DFT results

DFT-r2SCAN gives the (010) surface plane of BaSnS$_{2}$ [P2$_{1}$/c] (18.7 Å thin film) an ionization potential of 4.03 eV.
DFT-PBE gives the (11$\bar{2}$0) surface plane of Pb$_{5}$S$_{3}$Se$_{2}$ [R$\bar{3}$m] (4.2 Å thin film) an electron affinity (EA) of 3.15 eV.